The N(B)–v(B) center in h-BN in P63/mmc, #194 (at the measured lattice, charge -2, spin 1/2, about C1 symmetry, nucleus: B with 3 N at 1.42 to 1.52 Å, 2.55 Å from the atom with the most spin) was studied in HSE06, where its quadrupole coupling eQVzz/h of ¹¹B equals 3.77 MHz, its field-gradient asymmetry η equals 0.46, its net spin on the atom (in its Voronoi cell) equals 0.023 electrons, its net s spin on the atom (in its PAW sphere) equals 0.001 electrons and its net p spin on the atom (in its PAW sphere) equals 0.012 electrons.